Simulation summary

TiTeSe (P-3m1), random alloy | r²SCAN+rVV10 | average titanium–tellurium nearest-neighbour (NN) separation 2.77 Å | average titanium–selenium nearest-neighbour (NN) separation 2.55 Å
AlSb₁₋ₓAsₓ (x = 0.636) (No. 216), random-alloy phase | r²SCAN+rVV10 | average aluminum–antimony nearest-neighbour (NN) separation 2.63 Å | average aluminum–arsenic nearest-neighbour (NN) separation 2.48 Å
NiAl₁₋ₓZnₓ (x = 0.267) (No. 221), random-alloy phase | r²SCAN | average nickel–aluminum nearest-neighbour (NN) separation 2.47 Å | average nickel–zinc nearest-neighbour (NN) separation 2.49 Å
AgInSeS (No. 122), random-alloy phase | r²SCAN+rVV10 | average silver–selenium nearest-neighbour (NN) separation 2.66 Å | average silver–sulfur nearest-neighbour (NN) separation 2.53 Å | average indium–selenium nearest-neighbour (NN) separation 2.59 Å | average indium–sulfur nearest-neighbour (NN) separation 2.49 Å
Cu₂GeTe₁.₄₆₇S₁.₅₃₃ (No. 44), random-alloy phase | r²SCAN+rVV10 | average copper–tellurium nearest-neighbour (NN) separation 2.55 Å | average copper–sulfur nearest-neighbour (NN) separation 2.30 Å | average germanium–tellurium nearest-neighbour (NN) separation 2.62 Å | average germanium–sulfur nearest-neighbour (NN) separation 2.33 Å
TiC0.233N0.767 (Fm-3m), random alloy | r²SCAN | average titanium–carbon nearest-neighbour (NN) separation 2.12 Å | average titanium–nitrogen nearest-neighbour (NN) separation 2.13 Å
(BiₓGa₁₋ₓ)₂Te₃ (x = 0.8665) (No. 166), random-alloy phase | r²SCAN+rVV10 | average bismuth–tellurium nearest-neighbour (NN) separation 3.16 Å | average gallium–tellurium nearest-neighbour (NN) separation 3.10 Å
CdSn0.65Si0.35As2 (I-42d), random alloy | r²SCAN+rVV10 | average tin–arsenic nearest-neighbour (NN) separation 2.61 Å | average silicon–arsenic nearest-neighbour (NN) separation 2.38 Å